Mg3Al2Se6 (R3); HSE06 hybrid DFT; theoretical smallest direct gap: 3.182 eV; shear modulus (Hill average): 17.26 GPa; Young's modulus (Hill average): 44.53 GPa; elastic constant C11: 55.52 GPa; elastic constant C12: 22.88 GPa; elastic constant C13: 22.71 GPa
Y₄SiPTe₂ (Imma); HSE06 hybrid DFT; theoretical band gap: 0.00 eV
SrNiSO₆ (P312), +1% (0001) biaxial strain, out-of-plane dimension fixed; HSE06 hybrid DFT; mean distance to the nearest neighbour: 1.770 Å; shortest distance from Ni to its first shell of neighbours: 1.861 Å; longest distance from Ni to its first shell of neighbours: 1.861 Å
OsSb6O12 (R-3); optPBE-vdW; theoretical band gap: 0.00 eV